Simulation summary

1. gaseous SbCl2(NEtMe)⁺, doublet, cation of: dichloro(ethylmethylamido)antimony: ωB97X-D3(BJ) (remark: the ion is at best metastable) most positive spin population of an individual chlorine atom from Hirshfeld analysis 0.04, Hirshfeld spin on the ethylmethylamide ligand 0.96
2. gaseous NbCl4(OiPr)⁺, doublet, cation of: tetrachloro(isopropoxo)niobium: ωB97X-D3(BJ) (remark: the ion is at best metastable) most positive spin population of an individual chlorine atom from Hirshfeld analysis 0.50, Hirshfeld spin population on the isopropoxide ligand 0.00